Computed values

YHfAl6 in P-6m2
functional: r2SCAN+SOC
electronic density of states near the Fermi level (within about 0.2 eV): 0.251 states/eV per atom